GaAs, Si_Ga–O_As, charge -1, spin 1/2, about Cs symmetry, nucleus: As with 4 Ga at 2.43 to 2.55 Å, 2.55 Å from the atom with the most spin, mean of 2 alike by PBEsol on HSE06 geometries (remark: this charge is never the stable one; not a gapped ground state in this method; the isotropic part lacks core polarization; in a test radical the isotropic part was over 25% off the all-electron value) => isotropic hyperfine coupling to arsenic-75 73.8 MHz, ⁷⁵As dipolar hyperfine coupling A_dip (A∥ = A_iso + 2A_dip) 5.35 MHz